Formula & Space group & Case & Functional & Result \\
\hline
Fe2AsI & R3m & at 4.5 GPa & LDA & density of states within about 0.2 eV of the Fermi level 1.072 states/eV per atom; mean Fermi velocity 1.521 10⁵ m/s; spin polarisation near the Fermi level 28.63 %; largest spin moment on one atom 1.845 μB \\
Mn3Nb2Ru3 & Cmmm & on the lattice of Nb2V3Ru3 & GGA-PBEsol & density of states within about 0.2 eV of the Fermi level 0.557 states/eV per atom; spin polarisation near the Fermi level 50.31 %; largest spin moment on one atom 3.192 μB \\
Zn3BeN2O & P4/mmm & - & r²SCAN & density of states within about 0.2 eV of the Fermi level 0.042 states/eV per atom; shear modulus (Hill average) 46.38 GPa; Young's modulus (Hill average) 126.6 GPa; elastic constant C11 278.2 GPa; elastic constant C12 75.41 GPa; elastic constant C13 104.9 GPa \\
gold (Au) & Fm-3m & (111)-plane biaxial strain: -1.5% & HSEsol & density of states within about 0.2 eV of the Fermi level 0.230 states/eV per atom; mean Fermi velocity 16.62 10⁵ m/s \\